Y2CuAgSn (Amm2) by PBEsol (remark: without LO-TO splitting) → highest-frequency Γ mode without LO–TO splitting 192 1/cm